First-principles data

According to HSE06 hybrid DFT, Rb2Sn3Te5 (C2/m) has a volume per atom of 40.2 Å^3/atom.
At the r2SCAN+rVV10 level, SnGeSTe (Pm, No. 6) (uniaxially strained by +3% along [010]) shows a me* of 0.24 m_e.